Calculated properties

- orthorhombic Pb3ZnSe3Te in #25: DFT-PBEsol calculated density 6.162 g/cm^3, average nearest-neighbor distance 2.774 angstrom, lattice parameter a 4.275 angstrom, cell parameter along the b axis 4.830 angstrom, c-axis length 13.72 angstrom, mean bond length between the Pb site and its 4 nearest neighbours 2.951 angstrom
- orthorhombic CuZn5 in #65: DFT (r2SCAN) calculated density 7.970 g/cm^3, average nearest-neighbor distance 2.661 angstrom, lattice parameter a 3.764 angstrom, cell parameter along the b axis 11.49 angstrom, c-axis length 3.763 angstrom, mean bond length between the Cu site and its 12 nearest neighbours 2.663 angstrom
- PdNi3Sn3 in Cm: DFT (r2SCAN) calculated density 9.036 g/cm^3, average nearest-neighbor distance 2.548 angstrom, lattice parameter a 11.94 angstrom, cell parameter along the b axis 3.942 angstrom, c-axis length 5.330 angstrom, cell angle beta (conventional cell) 110.7 °
- rhombohedral ordered Cs0.5Rb0.5BrI2 in #166: hybrid DFT (HSE06) calculated density 3.944 g/cm^3, average nearest-neighbor distance 3.026 angstrom, lattice parameter a 6.974 angstrom, c-axis length 26.57 angstrom, average I-site bond length (first coordination sphere) 2.737 angstrom
- Hf3Zr3AgSb2 in P-62m: DFT (r2SCAN) calculated density 9.810 g/cm^3, average nearest-neighbor distance 2.867 angstrom, lattice parameter a 7.748 angstrom, c-axis length 3.778 angstrom, mean bond length between the Ag site and its 6 nearest neighbours 2.714 angstrom
- BaLuLiTe3 in P21/m: hybrid DFT (HSE06) calculated density 5.877 g/cm^3, average nearest-neighbor distance 2.962 angstrom, lattice parameter a 9.268 angstrom, cell parameter along the b axis 4.483 angstrom, c-axis length 9.909 angstrom, cell angle beta (conventional cell) 105.5 °
- orthorhombic Sr2In2Se5 in #46: DFT (r2SCAN) calculated density 4.943 g/cm^3, average nearest-neighbor distance 2.724 angstrom, lattice parameter a 18.77 angstrom, cell parameter along the b axis 7.784 angstrom, c-axis length 7.358 angstrom, average Se-site bond length (first coordination sphere) 2.815 angstrom
- orthorhombic RuNi4Si5 in #65: DFT-PBEsol calculated density 6.975 g/cm^3, average nearest-neighbor distance 2.417 angstrom, lattice parameter a 3.988 angstrom, cell parameter along the b axis 19.77 angstrom, c-axis length 2.876 angstrom, mean bond length between the Ni site and its 14 nearest neighbours 2.608 angstrom